formula  case  functional  remark  cluster binding energy per atom vs. separated adatoms on the surface (positive = bound) [eV]  adatom detachment energy (one atom, final state an isolated adatom) [eV]  energy per atom relative to the bulk metal [eV]  reaction energy for dissociation into adsorbed fragments of 3 and 2 atoms [eV]
Pt_5 supported on bare W₂N(001) with the tetragonal β-Mo₂N structure  lowest-energy geometry found, no chemical reaction with the support  PBEsol  the same calculation in r2SCAN+rVV10 missed its lab check; rests on an intact structure that is metastable against reacting with the surface; the surface is metastable, as it has a lower form  -0.07  0.41  -0.36  1.84